Calculated properties

1. the reaction SiH4* → SiH3* + H* on Si-terminated tetragonal WSi2(112) precovered with 7.2 Si per nm², 1.24 nm² cell: rev-vdW-DF2 (remark: this method missed its lab check on clean surfaces' barriers; the surface itself rearranges; an adsorbed state may be short-lived) reverse activation barrier from the separately adsorbed products 1.53 eV
2. reaction Mo(N(CH₃)₂)4* → Mo(N(CH₃)₂)3* + N(CH₃)₂* on Mo(321) precovered with 7.2 C per nm², surface cell area 1.67 nm²: r2SCAN+rVV10//rev-vdW-DF2 (remark: the same calculation in rev-vdW-DF2 missed its lab check on clean surfaces' barriers; the surface itself rearranges) reverse activation barrier from the separately adsorbed products 2.93 eV, transition-state level on the energy profile, with the gas-phase reactant as zero -4.79 eV
3. dissociation of adsorbed SiH₃Cl into adsorbed SiH₂Cl and H on the I-covered, Si-terminated TaSi₂(10-12) surface (6.5 I nm⁻²), surface cell area 1.53 nm²: RPBE//rev-vdW-DF2 (remark: the surface itself rearranges; an adsorbed state may be short-lived; the barrier may be far too high, as the path may not begin at the reactant's lowest pose; the layer rearranges into a higher form than its reference, and a lower one may exist; the search may have missed a lower arrangement of the layer; getting through the layer probably has a higher barrier) reverse activation barrier from the separately adsorbed products 0.06 eV
4. reaction CH3* → CH2* + H* on Al-terminated Al3Ti(110) precovered with 8.6 CH3 per nm², surface cell area 1.4 nm²: r2SCAN+rVV10//rev-vdW-DF2 (remark: the same calculation in rev-vdW-DF2 missed its lab check on clean surfaces' barriers; the surface itself rearranges; the layer rearranges into a lower form than its reference; an adsorbed state may be short-lived; the layer has a lower arrangement that the search missed; the layer is metastable; only an estimate, as no saddle converged) reverse activation barrier from the separately adsorbed products 1.35 eV
5. reaction C2* → 2 C* on Al/Co-terminated CoAl(110) precovered with 14.3 Al per nm², surface cell area 0.91 nm²: RPBE//rev-vdW-DF2 (remark: the surface itself rearranges; the barrier may be too high, as the path starts above the reactants' lowest state) reverse activation barrier from the separately adsorbed products 1.59 eV
6. CHC* → CH* + C* on N-precovered Ir(111) (5.8 N/nm²), surface cell area 1.03 nm²: RPBE//rev-vdW-DF2 reverse activation barrier from the separately adsorbed products 1.23 eV
7. elementary step SiH₂Cl₂* → SiH₂Cl* + Cl* on RuSi(110) (CsCl structure, Ru/Si termination) precovered with 14.4 Si nm⁻², surface cell area 0.97 nm²: rev-vdW-DF2 (remark: this method missed its lab check on clean surfaces' barriers; the surface itself rearranges) reverse activation barrier from the separately adsorbed products 1.37 eV
8. elementary step Si₃H₈(ads) → SiH₃SiH₂SiH₂(ads) + H(ads) on CO-precovered (5.7 nm⁻²) δ-Ni₂Si(100) with Ni termination, indexed in the b < a < c setting, surface cell area 1.05 nm²: optB88-vdW//rev-vdW-DF2 (remark: the same calculation in rev-vdW-DF2 missed its lab check on clean surfaces' barriers; the layer rearranges into a higher form than its reference, and a lower one may exist) reverse activation barrier from the separately adsorbed products 0.38 eV, transition-state level on the energy profile, with the gas-phase reactant as zero -1.40 eV, transition-state destabilization relative to the clean surface, both energies referenced to the gas (positive = less stable) 1.78 eV
9. loss of one H atom from adsorbed H₂O₂ to the Rh(111) surface, leaving OOH* and H*, at an oxygen precoverage of 11.9 atoms per nm², surface cell area 1.01 nm²: optB88-vdW//rev-vdW-DF2 (remark: the same calculation in rev-vdW-DF2 missed its lab check on clean surfaces' barriers; the layer rearranges into a higher form than its reference, and a lower one may exist; an adsorbed state may be short-lived) reverse activation barrier from the separately adsorbed products 0.11 eV
10. surface step N₂H₄* + F* → NH₂NH* + HF* on an Ru(0001) slab carrying 11.8 preadsorbed F atoms per nm², surface cell area 1.02 nm²: RPBE//rev-vdW-DF2 (remark: an adsorbed state may be short-lived) reverse activation barrier from the separately adsorbed products 1.14 eV
11. SiH₃CH₃* scission to SiH₂CH₃* + H* on Si-terminated PtSi (011) (axis convention b < a < c) precovered by 7.6 F nm⁻², surface cell area 1.58 nm²: RPBE//rev-vdW-DF2 (remark: the surface itself rearranges; the layer rearranges into a lower form than its reference; an adsorbed state may be short-lived; the layer has a lower arrangement that the search missed; the saddle has no imaginary mode on a rigid slab; counts from the reactant's rearranged layer; the top may be too high, as its layer is in a higher form than the reactant's; may include a further rebuilding of the surface) reverse activation barrier from the separately adsorbed products 0.50 eV
12. SiH₂Cl₂* scission to SiHCl₂* + H* on Si-terminated IrSi (011) (axis convention b < a < c) precovered by 5.1 F nm⁻², surface cell area 1.57 nm²: optB88-vdW//rev-vdW-DF2 (remark: the same calculation in rev-vdW-DF2 missed its lab check on clean surfaces' barriers) reverse activation barrier from the separately adsorbed products 1.32 eV
13. reaction CuI* → Cu* + I* on Al-terminated θ-CuAl2(001) precovered with 6.8 I per nm², surface cell area 1.46 nm²: optB88-vdW//rev-vdW-DF2 (remark: the same calculation in rev-vdW-DF2 missed its lab check on clean surfaces' barriers; the surface itself rearranges; an adsorbed atom has sunk below the surface; an adsorbed state may be short-lived; the saddle has no imaginary mode on a rigid slab; the saddle is mainly another motion than the bond's breaking; a reactant or product has no intact minimum) reverse activation barrier from the separately adsorbed products 0.42 eV
14. splitting of surface-bound SiHCl₃ into adsorbed SiHCl₂ and one chlorine adatom on the silicon-terminated (112) face of tetragonal MoSi₂ precovered with 5.6 iodine atoms per square nanometer, surface cell area 1.24 nm²: optB88-vdW//rev-vdW-DF2 (remark: the same calculation in rev-vdW-DF2 missed its lab check on clean surfaces' barriers; the surface itself rearranges; the layer rearranges into a higher form than its reference, and a lower one may exist; the barrier may be too high, as the path starts above the reactants' lowest state; the search may have missed a lower arrangement of the layer) reverse activation barrier from the separately adsorbed products 1.16 eV
15. surface reaction SiH₃CH₃* → SiH₂CH₃* + H* on NiSi (111), Ni/Si-terminated, carrying 1.9 Cp per nm² beforehand, surface cell area 1.54 nm²: rev-vdW-DF2 (remark: this method missed its lab check on clean surfaces' barriers) reverse activation barrier from the separately adsorbed products 1.42 eV
16. elementary step CH₃C(CH₂)N* → CH₃CN* + CH₂* over the Si termination of CoSi₂(111) in the presence of preadsorbed nitrogen (5.4 atoms/nm²), surface cell area 1.12 nm²: r2SCAN+rVV10//rev-vdW-DF2 (remark: the same calculation in rev-vdW-DF2 missed its lab check on clean surfaces' barriers; the surface itself rearranges; the layer rearranges into a lower form than its reference; the layer has a lower arrangement that the search missed; the barrier may be too high, as the path starts above the reactants' lowest state; may include a further rebuilding of the surface; the layer is metastable) reverse activation barrier from the separately adsorbed products 1.29 eV